First-principles data

an O vacancy with added 2 H near the interface of HfO2/SiO2 on Si0.75Ge0.25(001) strained to Si, 0.1 Å into the amorphous SiO2 from interface 1, the upper (001) face of Si0.75Ge0.25 against SiO2
functional: HISS
remark: one site in one model; shallow levels aren't counted
charge state stable throughout the band gap of Si0.75Ge0.25: 0.00 e

near-interface V_Si in a SiO2/Si0.75Ge0.25(001) stack (Si0.75Ge0.25 strained to Si), 3.3 Å deep in Si0.75Ge0.25 from interface 2, site coordinated by 1 Ge and 3 Si
functional: HSE06
remark: one site in one model; shallow levels aren't counted; the defect moves or rebonds away from this site
charge state stable throughout the band gap of Si0.75Ge0.25: -1 e